DFT results

GW (G0W0 from r2SCAN) run on InScB2N4 (P3m1), in the InAlB2N4 lattice finished: calculated smallest valence-to-conduction band gap at the same k-point = 2.636 eV, median optical excitation energy = 8.453 eV
PET-MAD-S 1.6+D3(BJ) (machine-learned potential) run on BaSrCaPbSe4 (P-1), P-1 order finished: volume per atom = 30 Å³/atom
evGW0@r2SCAN run on SrCl2 (P6_3/mmc) finished: calculated smallest valence-to-conduction band gap at the same k-point = 6.572 eV; vs experiment: SrCl2 (Fm-3m): band gap = 7.5 eV
LDA+U run on VNO2F6 (Cmmm) (remark: doubtful: it relaxed to a cell whose proportions differ from the given one's by over 8%) finished: volume per atom = 10 Å³/atom